Calculated properties

compound	symmetry	system	functional	nearest-neighbour Na–As distance, charge state -1 [Å]	sodium displacement from the lattice site in the -1 charge state [Å]	nearest-neighbour Na–As distance, charge state -2 [Å]	sodium displacement from the lattice site in the -2 charge state [Å]
Al8SbAs7	F-43m	Na on Al's site, an ordered alloy, on the 16e site with 4 As neighbours at a mean 2.48 Å	hybrid DFT (HSE06)	2.69	0.15	2.66	0.02